Crystal & System & Functional & Remark & Result \\
\hline
cubic diamond (C) & iron at an interstitial site, charge -1, 1 unpaired electron & PBEsol & rough, as its spin state depends on the k-points & distance between Fe and its nearest C neighbour 1.70 angstrom; 2nd to 4th shortest Fe–C interatomic distance 1.81 angstrom; Fe–C distance (5th nearest C atom) 1.81 angstrom; d(Fe–C) for the 6th–7th nearest C atoms 1.82 angstrom; d(Fe–C) for the 8th–9th nearest C atoms 2.02 angstrom \\
3C-SiC & iron replacing carbon, charge +1, 1 unpaired electron, Fe relaxed off the site, like an interstitial beside a vacancy & PBEsol & from a small supercell, whose images affect the defect strongly; rough, as it relaxed to another structure than r2SCAN's; that move may be an artifact of one k-point & shortest Fe–C distance among the neighbors of Fe and of its initial site 1.98 angstrom; length of each of the 2nd through 3rd shortest Fe–C contacts, counting neighbors of Fe and of its unrelaxed position 2.03 angstrom; length of each of the 3 shortest Fe–Si contacts, counting neighbors of Fe and of its unrelaxed position 2.20 angstrom; iron–silicon separation for the 4th to 5th nearest Si atoms in the combined coordination environment of Fe and its original site 2.36 angstrom; interatomic distance between Fe and the 6th nearest of the silicon atoms neighboring it or its starting position 2.36 angstrom; interatomic distance between Fe and the 7th nearest of the silicon atoms neighboring it or its starting position 3.73 angstrom \\